DFT results

* Gd2W4O15 [No. 14]: DFT-HSE06 calculated direct band gap 5.51 eV, calculated energy gap including spin-orbit interaction 5.40 eV
* RbPO3 [Cmcm], (010) surface: band alignment in G0W0 (on r2SCAN's bands) (remark: a learned potential puts a cut that couldn't be used 0.12 J/m² lower; the crystal distorts in a learned potential) ionisation energy of the most stable surface (G₀W₀) 8.75 eV, G0W0 electron affinity of the most stable surface 0.41 eV
* Zr5Ge3O16 [No. 82]: DFT-r2SCAN mass density 5.97 g/cm3, signed distance to the hull of all other phases (positive above) 21 meV per atom, cohesive energy E_c 6.58 eV/atom
* Cs2TlInF6 [No. 225]: DFT-r2SCAN net magnetization 0.0 μB per atom
* ThPI [No. 166]: DFT-r2SCAN incompressibility 18 GPa
* PbVO3(OH) [No. 2], (001) face: r2SCAN+rVV10 surface energy per unit area 0.3 J/m2
* Al2VO4 [No. 74], (110) face: DFT-r2SCAN surface energy per unit area 1.2 J/m2
* Na8La10N2S17 [Cm]: DFT-HSE06 calculated band gap 1.8 eV
* garnet-type Co3Al2Si3O12: r2SCAN+U mass density 4.48 g/cm3, signed distance to the hull of all other phases (positive above) 13 meV per atom
* Mg3HgAl4Se10 [No. 5]: DFT-r2SCAN formation energy per atom -1.1 eV/atom
* BaLa9Al2N8 [No. 99]: DFT-r2SCAN formation energy per atom -1.3 eV/atom
* Li7BiS2 [C2/m]: r2SCAN+rVV10 formation energy per atom -1.1 eV/atom
* RbGd2H2S2 [No. 194]: DFT-r2SCAN mass density 5.25 g/cm3, signed distance to the hull of all other phases (positive above) 34 meV per atom, cohesive energy E_c 4.26 eV/atom, density of states at the Fermi level 0.29 per eV per atom
* KNiVO4 [No. 148], (0001) face: r2SCAN+U ionization potential (IP) 4.6 eV
* Ni3Pt6InSn2Sb6 [Cmcm]: DFT-r2SCAN cell volume per atom 19 A^3/atom
* Ti5CN4 [I4/m], dilute Ga solute: DFT-r2SCAN solution energy of Ga on the Ti site 2.26 eV, heat of solution of gallium on the titanium sublattice at the solubility limit 2.26 eV, change in supercell volume on replacing one titanium atom with gallium 0.6 Å³